Computed values

CoPt5Ni4 [P4/mmm, no. 123] by PBEsol -> total magnetic moment per atom 0.64 μ_B/atom
CuNi3Sn2Sb(010) surface [Cm, no. 8], 9.9 Å thin film by SevenNet-l3i5 (machine-learned potential) -> surface energy 1.02 J/m^2
TiTaWAl, thin film exposing the (110) face, ≈12-Å-thick layer by PBEsol -> cell length a 4.612 Å, lattice parameter b 6.067 Å, average nearest-neighbor distance 2.693 Å, thickness d from the bottommost to the topmost atom 9.647 Å
Ti3GaN [P4/mbm, no. 127] by optPBE-vdW (remark: doubtful: it includes the strain energy of another functional's geometry) -> E_f -1.04 eV atom⁻¹
palmierite-type Ba3Nb2O8, Ge_{Nb}, 1 out of 4 by AM05 -> cell spin magnetic moment 1 μ_B, max. atomic spin moment m_s 0.307 μ_B
Ba6Au2Al [Fmmm, no. 69] by PBEsol (remark: without LO-TO splitting) -> highest phonon wavenumber at q = 0 (without LO–TO splitting) 177 cm^-1
Sc4SbTe3 [Pmm2, no. 25] by HSE06 -> DOS within ~0.4 eV of E_F 0.430 states/eV per atom
A15 V3Pd [Pm-3n, no. 223], Nb_{V}, 1 out of 24 by r2SCAN+SOC (remark: doubtful: it includes the strain energy of another functional's geometry) -> ΔE_sub 0.20 eV
Ti3Mo2Si3 [Amm2, no. 38], neutral v_{Ti} (8-fold site), supercell of 32 atoms by r2SCAN -> DOS within ~0.4 eV of E_F 0.695 states/eV per atom
Mg3Gd [Fm-3m, no. 225] by PBEsol (remark: not the ground state) -> cell length a 7.279 Å [lab value: a = 7.3 Å (β1 fcc, precipitate in Mg alloy)]
LaAu2GaSn [P4/nmm] by MS1 -> DOS within ~0.2 eV of E_F 0.359 states/eV per atom
ordered Sn0.8Ge0.2S0.8Se1.2 [Cm, no. 8], ultrathin sheet, N = 2 layers by HSE06+D3(BJ) -> E_vac − E_CBM 5.31 eV